r2SCAN predicts that Y2Pd2Sn [No. 15] has a ⟨V_Bader⟩(Y) of 16.3 Å3, a ⟨V_Bader⟩(Pd) of 24.3 Å3 and a ⟨V_Bader⟩(Sn) of 28.2 Å3. r2SCAN predicts that Na2RhH5 [No. 62] has a minimum rhodium–hydrogen bond distance d_min of 1.60 Å and a minimum sodium–hydrogen bond distance d_min of 2.34 Å.